{"compound": "reaction Ni(tmeda)Cl2* + H* → Ni(tmeda)Cl* + HCl* on Ni/Si-terminated NiSi(111)", "system": "tmeda: tetramethylethylenediamine", "method": "harmonic transition-state theory on optB88-vdW//rev-vdW-DF2", "remark": "the same calculation in rev-vdW-DF2 missed its lab check on barriers; only an estimate, as no saddle converged; further bonds break past the saddle", "log10 of the forward rate constant in s⁻¹ at 200 °C, per site at unit coverages": 1.0, "log10 of the forward rate constant in s⁻¹ at 300 °C, per site at unit coverages": 3.0, "log10 of the forward rate constant in s⁻¹ at 400 °C, per site at unit coverages": 4.5, "log10 of the backward rate constant in site⁻¹ s⁻¹ at 300 °C and unit coverages": 2.7}
{"compound": "gas-phase reaction Nb((CH3)3CN)(N(CH3)2)3 → NbH((CH3)3CN)(N(CH3)2)2 + CH3NCH2", "method": "rev-vdW-DF2//PBE0-D3(BJ)", "remark": "not checked against measurements", "enthalpy change for the reaction at 298 K [kJ/mol]": 172.3}
{"compound": "aluminum nitride AlN", "space_group": "P63mc, #186", "system": "Al-site In at a c-type TSD, Burgers vector [0001], line along [0001], lowest core structure found, one defect per 10.0 Å of line", "method": "HSE06 on r2SCAN geometries", "remark": "not checked against measurements", "ground-state charge of the core-segregated defect with E_F at the middle of the band gap [e]": 0.00, "ground-state charge of the defect in bulk material away from the dislocation, E_F at the middle of the band gap [e]": 0.00, "Fermi level above the bulk VBM at which the defect at the core changes between charge states 0 and -2 [eV]": 3.61}
{"compound": "ordered In0.125Al0.875N", "space_group": "Cm, #8", "system": "Fe_Al center, an ordered alloy, on the 2a site with 4 N neighbours at a mean 1.91 Å", "method": "DD-RSH-CAM", "shortest Fe–N separation, defect charge +1 [Å]": 1.94, "Fe displacement from the ideal lattice site, charge state +1 [Å]": 0.05, "shortest Fe–N separation, defect charge 0 [Å]": 1.96, "Fe displacement from the ideal lattice site, charge state 0 [Å]": 0.01, "shortest Fe–N separation, defect charge -1 [Å]": 2.06, "Fe displacement from the ideal lattice site, charge state -1 [Å]": 0.02}
{"compound": "CH4/Si0.5Ge0.5(100) adsorption system, clean p(2×2) substrate with buckled dimers", "system": "coverage 0.82 per nm², intact", "method": "HSE06-D3//r2SCAN+rVV10", "remark": "the same calculation in r2SCAN+rVV10 missed its lab check; one random arrangement of the alloy", "adsorption energy (negative if bound) [eV]": -0.23}
{"compound": "H_i in low-density a-InGaZnO4 (ρ = 5.24 g/cm³)", "system": "168-atom sample no. 6", "method": "DD-PBE0 + transition-state theory with r2SCAN prefactors", "remark": "a learned potential made the glass; the activation energy is too high, to judge by measurements", "log10 D_eff [cm²/s] (T = 100 °C, E_F = CBM, trapping at q = -1)": -26.2, "log10 D_eff [cm²/s] (T = 200 °C, E_F = CBM, trapping at q = -1)": -21.0, "log10 D_eff [cm²/s] (T = 300 °C, E_F = CBM, trapping at q = -1)": -17.5, "log10 D_eff [cm²/s] (T = 400 °C, E_F = CBM, trapping at q = -1)": -15.1}
{"compound": "reaction Mo((CH3)3CN)2(N(CH3)2)2* → Mo((CH3)3CN)2(CH3NCH2)(N(CH3)2)* + H* on Mo(111)", "method": "r2SCAN+rVV10//rev-vdW-DF2", "remark": "this method puts whole depositions too far uphill", "surface reaction energy ΔE, each adsorbate in its own cell [eV]": -0.90}
{"compound": "OH-covered Cu2O(100) (5.6 bridging OH per nm²), a model for native Cu oxide", "system": "reaction O-H* + SiMe3(NMe2) → O-SiMe3* + HNMe2 (SiMe3(NMe2) = (dimethylamino)trimethylsilane), 1.43 nm² cell", "method": "rev-vdW-DF2//r2SCAN+rVV10", "remark": "r2SCAN+rVV10 missed its lab check on barriers", "activation barrier from the adsorbed state [eV]": 0.76, "E_TS − E(separated reactants) [eV]": -0.08}